DFT results

Task: estimate the r²SCAN result for N5Zr6 in No. 123.
Answer: average volume per atom 13.2 A^3/atom

Task: estimate the r2SCAN+rVV10 result for zincblende MgSe (temperature: 300).
Answer: lattice contribution to the thermal conductivity at 300 K, maximized over direction (Boltzmann equation, r2SCAN functional) 25.37 W/(m K), average LTC at 300 K excluding isotope scattering, from r2SCAN Boltzmann transport calculations 27.91 W/(m K), proportion of heat-carrying phonon scattering due to four-phonon interactions in an r2SCAN BTE calculation at 300 K 16.4 %, cutoff MFP giving half of the total lattice thermal conductivity at 300 K by the BTE with the r2SCAN meta-GGA 84.1 nm, lattice contribution to the thermal conductivity along a at 300 K (Boltzmann transport, r2SCAN functional) 25.37 W/(m K) and lattice thermal conductivity along the b axis at 300 K (BTE, r2SCAN) 25.37 W/(m K)

Task: estimate the r²SCAN result for CaSc3O2N2 in R-3m.
Answer: smallest principal value of ħω_p 1.23 eV, intermediate-to-maximum principal plasma frequency ratio 1, solar absorptance α_s (flat surface) 48 %, luminous transmittance in daylight (10 nm film) 95 %, plasmonic FOM (−Re ε/Im ε) at 633 nm 1.68 and optical reflectance for 633 nm light 50 %

Q: What does r²SCAN give for Al3Be17Co4 in No. 215?
A: The shear modulus of elasticity is 157 GPa and the modulus of elasticity is 355 GPa.

Task: estimate the r²SCAN result for Cd5Cs4Cu2S8 in No. 30.
Answer: compression modulus 24 GPa

Task: estimate the HSE06 result for HfI2 in P63/mmc.
Answer: calculated minimum direct energy gap 1.68 eV

Task: estimate the r²SCAN result for MnPtSb in No. 216.
Answer: shear modulus of elasticity 35 GPa and modulus of elasticity 96 GPa

Task: estimate the r²SCAN result for the (10-1) surface of TlSc3Te5 in C2/m.
Answer: surface energy 0.35 J/m2

Task: estimate the r2SCAN, harmonic result for NbO5Pa in No. 57 (element: O).
Answer: single-axis r.m.s. atomic displacement √⟨u²⟩ of O at T = 298 K (r2SCAN meta-GGA) 0.095 angstrom

Task: estimate the HSE06 with spin-orbit coupling where it matters, over all directions result for GeSi in Pnma.
Answer: conduction-band effective mass 0.25 m_e

Q: What does r2SCAN+rVV10 give for the (010) surface of SOF2 in Cm?
A: The surface energy is 0.08 J/m2.

Task: estimate the r²SCAN result for FeGdNi2 in No. 166.
Answer: enthalpy of formation -0.24 eV/atom

Q: What does r²SCAN give for Ag2HgS4Sn in No. 121?
A: The net spin moment is 0.00 μB/atom.

Q: What does Ziman's formula (on r2SCAN's electron-phonon coupling, with PBEsol's spin-orbit correction) give for CuLi2Sn in No. 216 (spin-orbit: if heavy)?
A: The temperature coefficient of the phonon-limited resistivity at 300 K (r2SCAN, with any spin-orbit correction) is 0.375 % per K.

Q: What does MPB, on r2SCAN+rVV10 with the gap of HSE06 give for Ag2Ga2SeTe3 in No. 5?
A: The minimum center-to-center spacing of two waveguides at a wavelength of 1550 nm is 1204 nm.

Task: estimate the r2SCAN+U result for O3W(12-30) surface in No. 168 (remark: perhaps lowered by a distortion).
Answer: surface energy 0.50 J/m2

Task: estimate the r²SCAN result for BaO8Si2Sr3 in No. 4.
Answer: compression modulus 88 GPa

Q: What does HSE06+D3 give for AlAuSnTe4 in No. 5?
A: The net spin moment is 0.00 μB/atom.

Task: estimate the r²SCAN result for Ba2PtO3 in Immm.
Answer: compression modulus 101 GPa

Q: What does r2SCAN+D4 give for brannerite-type CdV2O6 in C2/m?
A: The enthalpy of formation is -2.34 eV/atom.

Q: What does r²SCAN give for DyN2Ta(112) surface in No. 62?
A: The vacuum work function is 3.62 eV.

Task: estimate the r²SCAN result for Ag2Pd3Zn in No. 123.
Answer: average volume per atom 15.4 A^3/atom

Q: What does r²SCAN give for CN2Na2 in No. 205?
A: The average volume per atom is 14.9 A^3/atom.

Task: estimate the r2SCAN+U result for KMoO2 in R-3m.
Answer: calculated minimum direct energy gap 3.60 eV